Q: What does GGA-PBE give for a (11-20) slab of rhombohedral ordered PbSe0.5Te0.5 in R-3m (film 8.8 angstroms in thickness) (remark: doubtful: it includes the strain energy of another functional's geometry)?
A: The surface energy is 0.24 J/m2.

Q: What does PET-OMat-S (machine-learned potential) give for orthorhombic manganese cobalt boride (MnCoB4) in Pmm2?
A: The lowest optical phonon at the zone centre (negative if imaginary) is 229.8 cm⁻¹.

Task: estimate the GGA-PBEsol result for trigonal GeSi2 in P-3m1.
Answer: volume 21.0 Å³/atom

Task: estimate the LDA result for the (110) surface of 3C-SiC in F-43m (4.6 Å film, hydrogen-capped).
Answer: electron affinity 2.84 eV